LuYSiGeO₇ [P1, triclinic] / PBEsol / hole effective mass (harmonic mean over directions): 2.732 m_0 / mixing enthalpy with respect to C2 YLuGe₂O₇ and C2 YLuSi₂O₇: 6.056 meV/atom
yttrium scandium indium nitride YSc₂In₂N₅ [R3m, rhombohedral] / PET-OMat-S (machine-learned potential) / bulk modulus B: 170 GPa
ordered ZnS₀.₅Se₀.₅ [P4̄m2, tetragonal], neutral missing zinc atom (v_{Zn}), calculated in a cell of 32 atoms / revTPSS (remark: doubtful: the moment doesn't fit the electron count, so bands are partly filled on this k-mesh) / cell spin magnetic moment: 0.870 μB / maximum local spin moment: 0.152 μB
strontium hafnium selenide SrHfSe₆, neutral missing selenium atom (v_{Se}) (13-fold site) in a sheet, 32-atom cell, μ_i = μ_i(pure element) / r²SCAN (remark: doubtful: it includes the strain energy of another functional's geometry) / E_form: 1.46 eV
ordered GeS₀.₂₅Se₀.₅Te₀.₂₅ [Pm, monoclinic], neutral tellurium-on-selenium antisite (Te_{Se}) (site 2 of 2), calculated in a cell of 32 atoms / rev-vdW-DF2 / mean radial shift ⟨Δr⟩ of the defect's first neighbours (negative if inward): 0.143 angstrom / largest displacement of a host atom: 0.149 angstrom
ordered Cd₀.₂₅Zn₀.₇₅S₀.₇₅Se₀.₂₅ [P3m1, trigonal], magnesium at the zinc position (Mg_{Zn}) (next to 4 S), at a (0001) biaxial strain of +3% (ordered structure's axes), site fraction 1/12 / SevenNet-0 (machine-learned potential) / energy of substitution: -1.27 eV
ZnCdSiO₄ [I2₁2₁2₁, orthorhombic], nitrogen at the oxygen position (N_{O}) (site 2 of 2), site fraction 1/16 / PBEsol / energy of substitution: 4.58 eV
Sb4Se3Te3 [C2/m] / MACE-MPA-0+D3(BJ) (machine-learned potential) / average volume per atom: 28.9 Å^3/atom